Computed values

crystal & case & functional & remark & surface energy σ (mean of both faces, relative to the crystal and free H2O at 0 K) [J m⁻²] & ΔE per adsorbed H2O with respect to the clean film (negative when adsorption is favored) [eV] \\
\hline
slab model of the monoclinic HfO2 (-111) surface (P21/c, free-standing, 8 cation layers) & H2O coverage of 4 per 44 Å² on each side & PBEsol on r2SCAN+rVV10 geometries & the same calculation in r2SCAN+rVV10 missed its lab check & -0.53 & -1.156 \\
freestanding Hf0.5Zr0.5O2 membrane with (101) faces and 5 cation layers, derived from the tetragonal P42/nmc polymorph & indices defined for lattice constants 3.6, 3.6, 5.2 Å, hafnium and zirconium occupying alternate planes, double-sided adsorption with 6 H2O per side in a 45 Å² cell & LDA on r2SCAN+rVV10 geometries & the same calculation in r2SCAN+rVV10 missed its lab check & -1.46 & -1.362 \\